Simulation summary

Calculations on one Ru atom filling a single Mo vacancy 1.1 Å beneath the Si-terminated (112) facet of tetragonal-phase MoSi2 with RPBE on rescaled rev-vdW-DF2 geometries (remark: the same calculation in rev-vdW-DF2 missed its lab check on pure metals) yield a substitution energy of Ru for Mo relative to bulk Ru and bulk Mo of -0.33 eV and a solute segregation energy (zero at the corresponding site 5.0 Å deep, negative where this site is more stable) of -0.37 eV.